crystal  space group  system  functional  distance between magnesium and its closest atom in the bulk, charge -1 [Å]  Löwdin charge of Mg in the bulk, charge state -1 [e]  Hirshfeld-projected atomic moment of magnesium in the bulk for defect charge -1 [Bohr magnetons]
Si  Fd-3m, no. 227  Mg_Si at the 90° Shockley partial, Burgers vector 1/6⟨112⟩, line along ⟨110⟩, glide plane (111), core structure: glide set, with the single-period reconstruction, one defect per 15.4 Å of line  r²SCAN  2.51  1.37  0.10